| Formula | Symmetry | Case | Method | Remark | Surface energy γ (at mid-range chemical potentials) [J/m^2] |
|---|---|---|---|---|---|
| dipalladium silicide | P-62m, hexagonal | (20-21) surface, outer planes as cut: Pd/Si/Pd/Pd2Si at depths of 0.0/0.1/0.4/0.5 Å | RPBE//rev-vdW-DF2 | not checked against measurements | 1.14 |